Calculated properties

| Formula | Space group | Case | Theory | Remark | Result |
|---|---|---|---|---|---|
| TbNiGe3 | Cmmm | (131) face | DFT (r2SCAN) | on (131), next to Ni and Tb | energy of CH4's fragments side by side in r2SCAN 0.60 eV |
| Co4Ir5 | Immm | - | DFT (r2SCAN) | - | volume 13 Å³/atom |